Task: estimate the GGA-PBE result for monoclinic Sc$_{4}$AlGaN$_{6}$ in No. 8 (remark: doubtful: it includes the strain energy of another functional's geometry).
Answer: formation energy -1.43 eV atom⁻¹